{"compound": "Al2PAs", "space_group": "Pmn21", "method": "LDA", "remark": "doubtful", "mean electronic relative permittivity": 8.983, "long-wavelength refractive index (mean over directions)": 2.997}
{"compound": "Au4O3S3", "space_group": "No. 5", "method": "LDA", "remark": "doubtful", "mean electronic relative permittivity": 14.04, "long-wavelength refractive index (mean over directions)": 3.748}
{"compound": "Li4Br3Cl", "space_group": "No. 221", "method": "PBEsol", "mean electronic relative permittivity": 3.433, "long-wavelength refractive index (mean over directions)": 1.853, "birefringence (extraordinary less ordinary index)": 0.000}
{"compound": "H2CdO2", "space_group": "P-3m1", "method": "PBE+D3(BJ)", "mean electronic relative permittivity": 3.531, "long-wavelength refractive index (mean over directions)": 1.879, "lab value": "refractive index 1.7 (at 589 nm, least principal value)"}
{"compound": "Tl3AsSe3", "space_group": "No. 160", "method": "r2SCAN", "remark": "doubtful", "mean electronic relative permittivity": 9.584, "long-wavelength refractive index (mean over directions)": 3.096, "lab value": "refractive index 3.15 (single crystal, at 3390 nm, light polarisation listed as perpendicular, [100] acoustic wave)"}
{"compound": "Ge3Sn2SiN8", "space_group": "No. 5", "method": "PBEsol", "mean electronic relative permittivity": 6.227}
{"compound": "Zr2AsP3S12", "space_group": "No. 6", "method": "r2SCAN", "mean electronic relative permittivity": 5.771, "long-wavelength refractive index (mean over directions)": 2.402}
{"compound": "InAlSc3N5", "space_group": "No. 8", "method": "PBEsol", "mean electronic relative permittivity": 8.868}
{"compound": "Na6AsPSe8", "space_group": "P-4", "method": "PBEsol", "remark": "doubtful", "mean electronic relative permittivity": 5.939}
{"compound": "MgS", "space_group": "F-43m", "method": "PBE", "mean electronic relative permittivity": 4.023, "long-wavelength refractive index (mean over directions)": 2.006, "birefringence (extraordinary less ordinary index)": 0.000, "lab value": "MgS (B1, Fm-3m): refractive index 2.271 (at 589 nm); MgS (rock-salt, Fm-3m): electronic permittivity 5.11"}
{"compound": "ZnCd2MgSe4", "space_group": "No. 82", "method": "PBEsol", "remark": "doubtful", "mean electronic relative permittivity": 6.745, "long-wavelength refractive index (mean over directions)": 2.597}
{"compound": "ZnSiN2", "space_group": "No. 160", "method": "PBE", "remark": "doubtful", "mean electronic relative permittivity": 6.302}
{"compound": "LuYO3", "space_group": "No. 12", "method": "r²SCAN+D3(BJ)-ATM", "mean electronic relative permittivity": 4.166, "long-wavelength refractive index (mean over directions)": 2.041}
{"compound": "Tl4KCs3O4", "space_group": "No. 1", "method": "r2SCAN", "mean electronic relative permittivity": 4.554, "long-wavelength refractive index (mean over directions)": 2.134}
{"compound": "antifluorite Na2Se", "method": "PBE", "mean electronic relative permittivity": 3.919, "long-wavelength refractive index (mean over directions)": 1.980, "birefringence (extraordinary less ordinary index)": 0.000}
{"compound": "Au3Rb3Sb2", "space_group": "No. 166", "method": "PBEsol", "remark": "doubtful", "mean electronic relative permittivity": 9.312, "long-wavelength refractive index (mean over directions)": 3.051}